DFT results

tetragonal RhZn2 [I4_1/amd, No. 141] was studied in r²SCAN, where its states at the Fermi level per eV per atom of its element (Rh 4d) equals 0.55 and its states at the Fermi level per eV per atom of its element (Zn 3d) equals 0.010.